Calculated properties

compound, symmetry, theory, result
SnSb3, Pmm2, r2SCAN+rVV10, N_5s(EF) of Sn in states/(eV·Sn atom) 0.16; N_5p(EF) of Sn in states/(eV·Sn atom) 0.38; N_5s(EF) of Sb in states/(eV·Sb atom) 0.044; N_5p(EF) of Sb in states/(eV·Sb atom) 0.34
ScTa2Fe9, R-3m, r²SCAN, N_3d(EF) of Sc in states/(eV·Sc atom) 0.23; N_5d(EF) of Ta in states/(eV·Ta atom) 0.70; N_3d(EF) of Fe in states/(eV·Fe atom) 0.33
Ho3ReB7, Cmcm, r²SCAN, N_5d(EF) of Ho in states/(eV·Ho atom) 0.32; N_5d(EF) of Re in states/(eV·Re atom) 1.44; N_2p(EF) of B in states/(eV·B atom) 0.11
Ti4Nb4Al, Fmmm, r²SCAN, N_3d(EF) of Ti in states/(eV·Ti atom) 0.99; N_4d(EF) of Nb in states/(eV·Nb atom) 0.88; N_3p(EF) of Al in states/(eV·Al atom) 0.32